orthorhombic Al₂NiSr in Cmcm by PET-OMat-S (machine-learned potential) → E_form -0.42 eV atom⁻¹
Y5Zn in P4/mmm, (110) surface, 10.0 Å film by WC (remark: doubtful: it includes the strain energy of another functional's geometry) → surface energy σ 1.06 J/m2
orthorhombic TaAgCaS₄ in Cmcm, Na dopant on a Ca site (Na_Ca), sublattice concentration 1/4 by HSE06 → computed maximum bandgap in the neighbourhood of the Fermi energy 2.683 eV, computed energy of the lowest unoccupied state relative to the highest occupied state 0.000 eV
hexagonal GeSi₂C₂Sn in P6₃mc, Sb dopant on a Sn site (Sb_Sn), sublattice concentration 1/8 by N12 (remark: doubtful: it includes the strain energy of another functional's geometry) → substitutional energy 1.64 eV
trigonal AuPt₂Sr₆ in P3̄1m, (112̄0) facet, 3.7 Å thick by HSE06 → D(E) averaged from about 0.2 eV below to about 0.2 eV above E_F 0.488 states/eV per atom
rhombohedral Ga₃AlMn₃YO₁₂ in R3̄ by r2SCAN+rVV10 (remark: not the ground state) → net magnetization 0.60 μB/atom
monoclinic Sc₅RbSe₈ in C2/m by PET-OMat-S (machine-learned potential) → bulk modulus B 38 GPa
ScIrO4 in P21/c by MS-PBEl → D(E) averaged from about 0.4 eV below to about 0.4 eV above E_F 0.562 states/eV per atom
tetragonal Al₆MoZr in P4/mmm by r2SCAN+SOC → D(E) averaged from about 0.4 eV below to about 0.4 eV above E_F 0.329 states/eV per atom
tetragonal BiPd₆Ta in P4/mmm, Cd dopant on a Pd site (Cd_Pd) (next to 8 Pd and 4 Ta), sublattice concentration 1/24 by HSE06 → substitutional energy 1.31 eV
Y2Pt5Cu5 in Pmmm, neutral Pt vacancy (next to 4 Cu, 5 Pt and 3 Y), 24-atom cell, from the pure elements by r2SCAN+SOC (remark: doubtful: it includes the strain energy of another functional's geometry) → formation enthalpy 1.55 eV
tetragonal Ag₂RbCsBr₆ in I4̄m2 by BEEF-vdW → D(E) averaged from about 0.4 eV below to about 0.4 eV above E_F 0.301 states/eV per atom, excess enthalpy over a mechanical mixture of I4/m RbAgBr₃ and I4/m CsAgBr₃ 2.093 meV atom⁻¹
MgB2S4 in I4/m, (101) surface, 12.3 Å film by PBEsol → surface energy σ 0.37 J/m2
monoclinic Zn₃MgSeTe₃ in Cm, (010) facet, 4.3 Å thick by PBEsol → surface energy σ 0.26 J/m2
hexagonal Bi₅HfLa₃ in P6₃/mcm, Pb dopant on a Bi site (Pb_Bi) (7-fold site), 10% Pb substitution by PBEsol → D(E) averaged from about 0.4 eV below to about 0.4 eV above E_F 0.407 states/eV per atom
tetragonal WNb₄Si₃ in I4/mcm, (101) facet, 6.7 Å thick by PBEsol → surface energy σ 2.58 J/m2
monoclinic ZnCa₅O₆ in C2/m, (010) facet, 5.0 Å thick by r2SCAN → surface energy σ 1.72 J/m2
CdHgZn6Se8 in P-42m, Sb substituting for Zn (site 1 of 3), 16.7% Sb by PBEsol (remark: doubtful: the moment doesn't fit the electron count, so bands are partly filled on this k-mesh) → total spin magnetic moment of the cell 0.749 μB, highest spin moment of any atom 0.210 μB
triclinic ZnCdSeTe in P1, neutral Te vacancy (V_Te) (site 1 of 4), 32 atoms per supercell, pure elements as reference by BEEF-vdW (remark: doubtful: it includes the strain energy of another functional's geometry) → formation enthalpy 1.94 eV
trigonal GaZn₂Y₃ in P3̄m1 by PBEsol → D(E) averaged from about 0.4 eV below to about 0.4 eV above E_F 0.789 states/eV per atom
tetragonal Al₂Ru₃Ti in P4/mmm by HSEsol → D(E) averaged from about 0.4 eV below to about 0.4 eV above E_F 0.435 states/eV per atom
Zr₂La₂O₇ pyrochlore, Au dopant on a Zr site (Au_Zr), sublattice concentration 1/8 by r2SCAN → lattice parameter a 10.81 Å, average distance from the impurity site to the 6 nearest atoms 2.123 Å, volume change per atom -0.117 %
trigonal Zn₂CdSTe₂ in P3m1 by r2SCAN → computed lowest direct bandgap 1.142 eV
monoclinic InAgMgSe₃ in Cm by HSE06 → computed electronic band gap 1.22 eV
tetragonal Au₂Nb₃ in I4/mmm, Sn dopant on an Au site (Sn_Au), sublattice concentration 1/10 by SG4 → D(E) averaged from about 0.4 eV below to about 0.4 eV above E_F 0.596 states/eV per atom
rhombohedral Zn₂Zr₃La₂ in R3m, (112̄0) facet, 5.1 Å thick by r2SCAN → nearest-neighbor distance averaged over all atoms 2.898 Å, slab thickness d between the centres of the outermost atoms 3.372 Å, closest atom–atom distance 2.768 Å
monoclinic MnSe₂O₅ in C2/c, (001) facet, 12.7 Å thick by LDA → net magnetization 0.62 μB/atom
monoclinic HgAg₂SiS₃Se in Cm, (010) facet, 11.8 Å thick by PBEsol → E_vac − E_CBM 4.90 eV
monoclinic OsSrO₃ in C2/m, (001) facet, 4.1 Å thick by PBEsol → surface energy σ 0.90 J/m2
hexagonal Au₅Ba in P6/mmm, (101̄0) facet, 8.0 Å thick by r2SCAN → surface energy σ 1.03 J/m2
trigonal Pd₂LaBaSb₂ in P3̄m1, P dopant on a Sb site (P_Sb), sublattice concentration 1/8 by HSE06 (remark: doubtful) → D(E) averaged from about 0.4 eV below to about 0.4 eV above E_F 0.276 states/eV per atom
trigonal V₂Mo₂S₅Te₃ in P3m1, neutral Te vacancy (Vac_Te) (site 1 of 3), 36 atoms per supercell, pure elements as reference by MACE-MPA-0 (machine-learned potential) (remark: doubtful: it includes the strain energy of another functional's geometry) → formation enthalpy 1.36 eV